| crystal | space group | system | method | remark | result |
|---|---|---|---|---|---|
| chromium(III) oxychloride | - | two-dimensional structure | HSE06 | - | net magnetization 1.00 μB per atom |
| MoRuAl4 | Cmmm | - | PET-OMAD-S (machine-learned potential) | - | E_form -0.37 eV/atom |
| ordered CrCl1.5Br1.5 | R3, No. 146 | two-dimensional structure, 1 monolayer | LDA | doubtful | electron affinity 4.87 eV |
| molybdenum sulfide selenide | C2/m, No. 12 | two-dimensional structure, 1 monolayer | PBE+D3(BJ) | - | average nearest-neighbor distance 2.442 angstrom; geometric thickness (center to center of the outermost atoms) 3.449 angstrom; lattice parameter a 3.215 angstrom; b lattice parameter 5.556 angstrom |